Simulation summary

Task: estimate the PBEsol on r2SCAN geometries result for a primary N recoil in Si$_{2}$N$_{2}$O (sinoite lattice with c < b < a, 3-fold Si-coordinated site, cell size 200 atoms, temperature 0 K, knock-on direction ca. 3° from antiparallel to a site-to-neighbour bond, 60° off the vector to a bonded neighbour, 14° off the c axis, N atom 2.5 Å ahead with a lateral offset of 1.1 Å, one simulation with 15.7 eV transferred to the struck atom) (remark: not checked against measurements).
Answer: maximum potential energy along the trajectory relative to the perfect crystal 11.66 eV